Simulation summary

DD-PBE0 on HSE06 geometries gives Fe at an interstitial site (Feᵢ) in monoclinic HfO₂ (charge +3, spin 3/2, about Ci symmetry, nucleus: O with 4 Hf at 2.16 to 2.28 Å, 2.58 Å from the atom with the most spin, mean of 2 alike) an isotropic hyperfine interaction with the oxygen-17 nucleus of -5.08 MHz, an anisotropic ¹⁷O hyperfine coupling constant b (A∥ = a + 2b) of -2.11 MHz, a ¹⁷O nuclear quadrupole coupling e²Qq/h of 1.38 MHz and a spin density integrated over the atom's Voronoi cell of 0.028 electrons.
ωB97M-V//ωB97X-D3(BJ) predicts that the gas-phase dissociation CuCp(OH2)⁻ (in loosely held pieces) → Cu(OH2) + Cp⁻ (remark: not checked against measurements) has an energy of dissociation at 0 K of 1.49 eV.
HSE06 on r2SCAN+rVV10 geometries predicts that tetragonal (P42/nmc) HfO2 with Ca on 3.12% of the cation sites and compensating vacancies on 1.56% of the O sites (clamped to the polar phase's (111) plane at +2% biaxial strain, in its own lowest orientation, one quasi-random Hf31CaO63 cell) (remark: not checked against measurements; the tetragonal cell is distorted, and is tetragonal only on average) has a computed energy gap (counting any defect levels) of 5.74 eV.
r2SCAN ΔSCF predicts that a Ga atom (neighbours O at 1.81, 1.82, 1.88 and 1.90 Å; nearest metal Zn at 3.01 Å; 2.41 Å from the defect) at interstitial H (charge +1; as a hydroxyl; nearest metals Ga at 2.4 Å, Zn at 2.7 Å, Zn at 2.9 Å, Zn at 2.9 Å and Ga at 3.1 Å) in underdense amorphous InGaZnO₄ of density 5.24 g/cm³ (remark: not checked against measurements; a learned potential made the glass; without the cell's charged background, about 0.2 eV higher per unit of positive charge) has a Ga 2p BE shift vs. mean Ga BE of the defect-free film of 0.17 eV.
rev-vdW-DF2 predicts that an ordered monolayer of the alkyne C14H26 (Si-H* + R-C≡CH → Si-CH=CHR*, R = dodecyl) on H–Si(111) (one H on each surface Si) (coverage 3.91 molecules nm⁻², 2 per surface cell) (remark: this kind of calculation missed its lab check) has a d_SAM (top uncoated-surface atom to top adsorbate atom, excl. H) of 13.3 Å.
PBEsol ΔSCF on r2SCAN geometries predicts that P on Ge's site next to interstitial F in zinc-blende SiGe (F-43m) (an ordered alloy, charge 0, atom: P with 4 Si at 2.33 to 2.68 Å, part of the defect) (remark: such values missed their lab check, which had only other elements; one k-point can split like atoms by about 0.3 eV) has a P 2p core-level binding energy shift relative to substitutional P on the Ge site in charge state +1 of -0.75 eV.
transition-state theory on ωB97M-V//PBE0-D3(BJ) with Lindemann falloff predicts that the gas-phase reaction Al(CH3CH(CH2)CH3)2Cp → Al(CH3CH(CH2)CH3)(CH3)Cp + CH3CHCH2 (remark: this method missed its lab check on main-group rates; a bond opens before this saddle, over an unknown barrier) has an upper-limit log10 k (k in s⁻¹) at 300 °C with 100 Pa of N₂ as bath gas of -4.1.
ωB97M-V//PBE0-D3(BJ) predicts that the gas-phase reaction Si(OMe)4 + HF → SiF(OMe)3 + MeOH (remark: not checked against measurements) has a reaction enthalpy ΔH_r at T = 298 K of -35.7 kJ/mol, a reaction Gibbs energy, Δ_rG, at T = 298 K and p = 1 bar of -43 kJ/mol, a reaction Gibbs energy, Δ_rG, at T = 500 K and p = 1 bar of -50 kJ/mol and a reaction Gibbs energy, Δ_rG, at T = 700 K and p = 1 bar of -56 kJ/mol.
PBE0-D3(BJ)//ωB97X-D3(BJ) gives the gas-phase dissociation AuCl(NH3) → Au(NH3) + Cl (remark: not checked against measurements) a bond cleavage energy at 0 K of 4.36 eV.
r2SCAN-D4//ωB97X-D3(BJ) gives the gas-phase dissociative electron attachment e⁻ + LaCl2Br → LaClBr⁻ + Cl (remark: not checked against measurements) a 0 K thermochemical limit for the reaction of 4.04 eV.
HSE predicts that C at the Ga position (C_Ga) in GaN (each chemical potential set to the energy per atom of the pure element) (remark: not checked against measurements) has a midgap formation energy of 4.43 eV, a favoured charge state with the Fermi energy at the middle of the band gap of 1 e and a defect formation energy at the valence band maximum (q = +1) of 2.82 eV.
r2SCAN+rVV10 gives the HfCl₄ adsorbate on a bare (001)-oriented slab of β-Mo₂N-structured tetragonal W₂N (molecular adsorbate, areal density 0.68 nm⁻²) (remark: the surface is metastable, as it has a lower form) a length of the shortest adsorbate-to-surface Hf-W bond of 2.89 Å, a length of the shortest adsorbate-to-surface Cl-W bond of 2.52 Å and a maximum change in Hf–Cl bond length upon adsorption of 0.197 Å.
r2SCAN+rVV10 gives formerly bare MgO(100) after exchanging 5.7 O per nm² for Cl at 2 Cl per O (1.41 nm² surface cell) (remark: a rebuilt layer, which a real surface needn't reach) an initial mean Bader charge of surface Mg later bonded to 1 added Cl of 1.74 e, a mean Bader charge of surface Mg bonded to 1 added Cl, after modification of 1.74 e, a ⟨d(Mg–O)⟩ of the intact back bonds before modification for surface Mg bonded to 1 of the added Cl atoms of 2.101 Å and a mean bond distance from surface Mg carrying 1 added Cl to its back-bonded O neighbours, intact bonds, after modification of 2.081 Å.
one-shot HSE06 on r2SCAN+rVV10 orbitals and geometries predicts that a free-standing (1̄01) slab of monoclinic (P21/c) ZrO₂ with 8 cation layers (ε_∥ = +1.5% (biaxial), no surface passivation) (remark: this method missed its lab check; the k-mesh can miss a band edge) has a bulk-referenced ionization potential (average of the two surfaces) of 7.34 eV.
RPBE at r2SCAN's lattice predicts that a C–Si defect pair (C_O–Si_Al) in corundum (Al₂O₃) (charge -3, C1 symmetry, local vibrational mode: the highest of 2, shared by the defect's C and Si) (remark: its lab check passed, but had no case like this) has a harmonic vibrational frequency of 1116 1/cm.
r2SCAN+rVV10 predicts that the band of the rock of CH3 bonded to C (the 2nd highest in wavenumber of 4 such; 3 modes per cell) at the reacting site after the step Ge-H* + Hf(NEtMe)4 → Ge-Hf(NEtMe)3* + HNEtMe on H-terminated Ge(100)-(2×1) (one H per dimer atom) (cell area 1.3 nm²) (remark: the product may have lower forms) has a harmonic vibrational frequency (intensity-weighted average) of 900 1/cm and a harmonic frequency with H replaced by D of 737 1/cm.
scalar-relativistic r2SCAN gives an isolated pair of neutral He and Ge atoms (lowest electronic state found, relative to the separate atoms) (remark: not checked against measurements) an E_int at R = 0.3 Å of 537.4 eV, an E_int at R = 0.35 Å of 369.5 eV, an E_int at R = 0.4 Å of 265.8 eV, an E_int at R = 0.45 Å of 197.8 eV, an E_int at R = 0.5 Å of 150.5 eV and an E_int at R = 0.6 Å of 89.78 eV.
ωB97M-V/SMD//B3LYP-D4 predicts that the second transition state in the aqueous oxidation of the Si-C bond of SiF3-CH3 (a cluster model of a low-k organosilicate) by H2O2 (3 further explicit waters, etchant at 1 mol/L, multistep oxidation; at this point: C-O forms, Si-C breaks and O-O breaks) (remark: probably too high, as this functional overestimates saddles with a long O-O bond) has a Si(central)–C(leaving) Wiberg index of 0.52, a charge of the central Si in Knizia's intrinsic atomic orbital scheme of 1.98 e and an IAO charge q(C) of the leaving atom of -0.80 e.
LAK on r2SCAN geometries gives an O atom (neighbours Ga at 1.81 Å (which has 4 O), Ga at 1.85 Å (4 O), Ga at 2.01 Å (4 O); 2.73 Å from the defect) at an O vacancy (charge +1; the missing O was bonded to 3 Ga; nearest metals Ga at 1.7 Å, Ga at 1.9 Å, Ga at 2.5 Å, Ga at 3.0 Å and Ga at 3.5 Å) in Ga₂O₃ with an amorphous structure (remark: a learned potential made the glass; this form is never the stable one in HSE06) an integrated s spin density within the atom's PAW sphere of 0.005 electrons and a p spin population ρ_p inside the atom's PAW sphere of 0.056 electrons.
r²SCAN predicts that polar orthorhombic (Pca21) Hf₀.₅Zr₀.₅O₂ with La on 6.25% of the cation sites and compensating vacancies on 1.56% of the O sites (film orientation (001), biaxial strain +1%, alloy model: one Hf₁₅Zr₁₅La₂O₆₃ SQS, domain state: single, tensor axes: 1 = long axis, 3 = P direction from the fluorite reference) (remark: not checked against measurements) has a piezoelectric tensor component e33 of -1.71 C/m², a piezoelectric tensor component e31 of -2.56 C/m², a piezoelectric tensor component e32 of -1.88 C/m², a piezoelectric tensor component e15 of -0.58 C/m² and a piezoelectric tensor component e24 of 0.49 C/m².
r2SCAN with HSE06 band edges predicts that Cu at an interstitial site (Cuᵢ) in CuAu-ordered AlGaAs₂ (atomically ordered alloy, each species in equilibrium with its pure elemental phase) (remark: a lower state may be missing; not checked against measurements) has a midgap formation energy of 1.52 eV and a favoured charge state with the Fermi energy at the middle of the band gap of 1 e.
RPBE//rev-vdW-DF2 predicts that the elementary step CHCN* + * → CH* + CN* on Cu(111) has an activation barrier relative to the adsorbed reactant of 1.38 eV.
LC-ωPBE-D3(BJ)/SMD//B3LYP-D4 with no outer waters gives the aqueous conversion of [Ce(C2H4NO2)(OH)(H2O)5]⁺ (distorted dodecahedral, doublet, ligand bound by 1 amine N and 1 carboxyl O) to [Ce(C2H4NO2)(OH)(H2O)3]⁺ (octahedral, doublet, ligand bound by 1 amine N and 1 carboxyl O) (balanced by liquid water; ligand, in any protonation state: glycinate) (remark: not checked against measurements) a standard Gibbs free energy change at 25 °C of -5.0 kJ/mol.
harmonic transition-state theory on RPBE//rev-vdW-DF2 gives the reaction OH* → H* + O* on N-terminated ε-TaN(10-11) a log10 k_fwd (s⁻¹) at 200 °C of 7.3, a log10 k_fwd (s⁻¹) at 300 °C of 8.3, a log10 k_fwd (s⁻¹) at 400 °C of 9.0 and a log10 of the reverse rate constant in s⁻¹ at 300 °C, per site at unit coverages of -1.8.